formula  symmetry  case  functional  remark  result
triclinic Hf2S5Se3SnZr  P1  -  r2SCAN+rVV10  -  mean interatomic distance between sulfur and its 3 nearest neighbouring atoms 2.563 Å
Al2InGaTeSeS2  Pm  -  AM05  -  ΔH_f -0.50 eV atom⁻¹
NbRhPtCu  I-4m2  -  HSE06  -  calculated bandgap 0.00 eV
monoclinic In3La2Se6Y  C2/m  -  HSE06  -  calculated bandgap 1.50 eV
cubic hafnium vanadate  Pa-3  -  TM  doubtful: it includes the strain energy of another functional's geometry  ΔH_f -2.68 eV atom⁻¹
trigonal Br6GeTlY(11-20) surface  P312  3.6 Å thick  LDA  doubtful: the cell's symmetry or starting geometry may have kept it from a lower structure  EA 4.19 eV
orthorhombic Ca3O7Sn2  Cmc2_1  -  rSCAN  doubtful: it includes the strain energy of another functional's geometry  ΔH_f -2.65 eV atom⁻¹
monoclinic Ge3La3Se5Y5  Cm  -  PET-OMat-S (machine-learned potential)  -  compression modulus 64 GPa
tetragonal CsH4KPd(100) surface  I-4m2  9.1 Å thick  HSE06  -  ionization potential (IP) 5.22 eV
AuAlS2  P42/m  (101) surface, 8.3 Å film  PBEsol  -  EA 4.06 eV
monoclinic Au3Cu2  C2/m  -  vdW-DF-cx  -  calculated bandgap 0.00 eV
AuAg2  Fddd  Zn substituting for Ag (next to 8 Ag and 4 Au), 1 in 16  PET-OMAD-S (machine-learned potential)  -  energy of substitution -0.25 eV